Computed values

* K on Ni's site in amorphous Ni55W45, mean over sites: PBEsol on r2SCAN geometries (remark: not checked against measurements; a learned potential made the glass) ΔE$_{sub}$, reference: bulk K, bulk Ni 6.26 eV
* Ni in Fm-3m, Sn on Ni's site next to a vacancy of Ni, in the lowest form on its migration path: RPBE (remark: this method missed its lab check) defect relaxation volume 4.8 Å^3
* amorphous phase of In-Ga-Zn-O with 3:1:1 cation stoichiometry, O atom (neighbours Ga at 1.96 Å (which has 3 O), In at 2.15 Å (4 O), In at 2.23 Å (5 O), In at 2.35 Å (6 O); 2.56 Å from the defect) at an O vacancy with one H 2.4 Å away (charge 0; as H on metal; the missing O was bonded to 3 In and 1 Ga; the metals nearest to the vacant site are Ga at 1.6 Å, In at 2.3 Å, In at 2.5 Å, In at 3.6 Å and Ga at 3.8 Å): r2SCAN (remark: not checked against measurements; a learned potential made the glass; it may ionize in a larger cell; this form is never the stable one in HSE06) ¹⁷O isotropic hyperfine coupling constant -122 MHz, principal ¹⁷O HFCC (smallest in magnitude) -111 MHz, principal ¹⁷O hyperfine coupling constant of intermediate magnitude -111 MHz, largest-magnitude principal value of the ¹⁷O hyperfine tensor -145 MHz
* amorphous phase of In-Ga-Zn-O with 4:1:1 cation stoichiometry, O atom (bonded to 5 In; 3.00 Å from the defect) at an O vacancy (charge 0; the missing O was bonded to 3 In and 2 Zn; nearest metals In at 1.5 Å, In at 2.3 Å, In at 2.4 Å, Zn at 2.4 Å and Zn at 2.5 Å): LAK on r2SCAN geometries (remark: such values missed their lab check; a learned potential made the glass) NQCC C_Q for ¹⁷O 0.87 MHz
* HfSi(210) surface reaction SiBr$_{2}$I* → SiBr$_{2}$* + I* (Si-terminated slab, cell edges b < c < a): optB88-vdW//rev-vdW-DF2 (remark: the same calculation in rev-vdW-DF2 missed its lab check) E$_{a}$ from the adsorbed reactant 0.04 eV
* the gas-phase abstraction Al(C2H5)3 + NH2 → Al(CH3CH)(C2H5)2 + NH3: r2SCAN-D4//ωB97X-D3(BJ) ΔH of reaction at 298 K -63.5 kJ mol⁻¹
* polar orthorhombic (Pca21) Hf$_{0.5}$Zr$_{0.5}$O$_{2}$, (011) film under 0% biaxial strain, one quasirandom Hf$_{16}$Zr$_{16}$O$_{64}$ supercell, lowest of the unconstrained polarization-reversal paths found, 32 f.u. reversed: LDA (remark: not checked against measurements) polarisation switching barrier 55.8 meV per formula unit
* ferroelectric LN, Mn dopant on a Li site (Mn$_\text{Li}$): r2SCAN (remark: this charge state isn't settled) Mn–O nearest-neighbour bond length for charge 0 2.04 Å, Mn dopant offset from the lattice site at q = 0 0.03 Å, Mn–O nearest-neighbour bond length for charge -2 2.03 Å, Mn dopant offset from the lattice site at q = -2 0.04 Å
* Cl occupying the oxygen site in a-InGaZnO$_{4}$ cooled from the melt at 270 K/ps, mean value over the sites: HSE06 (relaxed in HSE06) (remark: a learned potential made the glass; not checked against measurements) Fermi level, counted upwards from the conduction band minimum, at which the ion takes two electrons and parts into a neutral O vacancy and a distant ion (charge +1) 0.38 eV
* reaction Mo(PhEt)* + O* → Mo(cyclo[C(CHCH3)CHCHCHCHCH])* + OH* on Mo(321), PhEt: ethylbenzene: harmonic transition-state theory on rev-vdW-DF2 (remark: this method missed its lab check on barriers; an adsorbate's ring lies on the surface, and has nearly left its metal) base-10 logarithm of the per-site forward rate constant in s⁻¹ at 200 °C and unit coverages -4.0, base-10 logarithm of the per-site forward rate constant in s⁻¹ at 300 °C and unit coverages -1.0, base-10 logarithm of the per-site forward rate constant in s⁻¹ at 400 °C and unit coverages 1.1
* amorphous HfSiO4, reaction Hf-O + HBr → Hf-Br + H-O of one molecule with one Hf-O bond, at one 1.95 Å bond picked for a low product, with the attacked Hf bonded to 6 O, and the leaving O to 2 Hf at an angle of 107° to the bond: r2SCAN+rVV10 (remark: this method missed its lab check on reaction energies; a learned potential made the glass; other bonds change too; the search is unsure in glasses with a metal; the molecule splits at another bond first; the attacked bond doesn't fully break) reaction energy ΔE referenced to the isolated molecule and the bare glass, negative if favorable -1.38 eV
* wurtzite GaN in P63mc, P on N's site next to interstitial F, charge -1, Cs symmetry, local vibrational mode: the 2nd highest of 9, mostly of atoms other than the defect's F: RPBE at r2SCAN's lattice (remark: the structure may be metastable in r2SCAN) harmonic vibrational frequency 789 cm⁻¹
* Ru on the Co site at the CSL interface between Si-terminated CoSi$_{2}$(111) and Ta-terminated TaN(0001) in the WC structure, solute coverage 1 atom per 0.86 nm², 7:12 coincidence cell, 10.9° rotation, TaN strained -2.2% and -2.2%: r2SCAN (remark: not checked against measurements; an idealized interface, with no sites tried inside the TaN; the conductor would break within itself first) surface segregation energy of a substitutional solute from bulk CoSi$_{2}$ onto the CoSi$_{2}$ fracture surface (< 0 when bound) -0.53 eV
* beta-Ga2O3 in C2/m, S on O's site next to a vacancy of Ga, on the Ga site with 4 O neighbours at a mean 1.84 Å and the O site with 3 Ga neighbours at a mean 1.91 Å, net spin 0 μB at charge -1 and 1 μB at charge -2, in a metastable form at charge -1: DD-r2SCAN (remark: the same atoms are lower as another defect; a lower electronic state was found; one charge is never the lowest (negative U); one vibration describes it poorly; such values missed their lab check) Huang–Rhys factor on the q = -1 potential energy surface, starting from the q = -2 structure 36, effective phonon energy at charge -1, -1/-2 configuration coordinate 65 meV, effective phonon energy at charge -2, -1/-2 configuration coordinate 39 meV
* hydroxylated α-Al$_{2}$O$_{3}$(0001) with a bridging OH density of 15.3 nm⁻², band of the antisymmetric Al-O stretch of O bonded to three Al (one mode per cell) at the reacting site after the step O-SiMe3* + AlMe3 → O-AlMe2* + SiMe4 (earlier: SiMe3(NMe2) binds at O-H and loses NMe2 as HNMe2), computational cell 1.4 nm² in area: PBEsol (remark: the product may have lower forms) average length of the bonds undergoing the stretching vibration 1.797 Å
* Ru$_{2}$Al$_{3}$ in #139, O at a vacancy of Ru near Ru on Al's site, replacing one 2a Al atom: r2SCAN (remark: not checked against measurements) E$_{f}$ − E$_{f}$(O_i–V_Al), with V_Al on the 2a site -1.40 eV